a-InGaO (In:Ga = 2:1), In atom (bonded to 5 O; 2.99 Å from the defect) at interstitial H (charge +1; as a hydroxyl; nearest metals Ga at 2.4 Å, Ga at 2.4 Å, Ga at 2.4 Å, In at 2.8 Å and In at 2.9 Å) | DFT-r2SCAN (remark: not checked against measurements; a learned potential made the glass; without the cell's charged background, about 0.2 eV higher per unit of positive charge; with the core hole its sign may differ) | initial-state ΔBE(In 1s) vs. the In mean in the defect-free film: 0.28 eV | initial-state In 1s core-level binding energy shift relative to the same atom in the defect-free structure: 0.27 eV